Q: What does r2SCAN ΔSCF on r2SCAN+rVV10 geometries give for a surface O atom (bonded to 2 Hf, and to Zr of the adsorbate; 0.7 Å below the adsorbate-free surface's top heavy atom) beside the adsorbed product of the step O-H* + O-Zr(NMe2)3* → (O)2Zr(NMe2)2* + HNMe2 (earlier: Zr(NMe2)4 binds at O-H and loses NMe2 as HNMe2) on hydroxylated m-HfO2(-111) slab with 2.3 singly coordinated and 2.3 bridge-bonded OH groups per nm² of surface (coverage = 0.76/nm2) (remark: its lab check passed, but had no case like this; the product may have lower forms)?
A: The core-level O 1s binding energy (from the vacuum level of the adsorbate-free surface, calibrated to one measured line) is 534.73 eV, the core-level O 1s binding-energy shift (relative to the substrate's own line) is -0.48 eV, the initial-state part of the O 1s shift (relative to the substrate's own line) is -0.54 eV and the final-state (screening) part of the O 1s shift (relative to the substrate's own line) is 0.06 eV.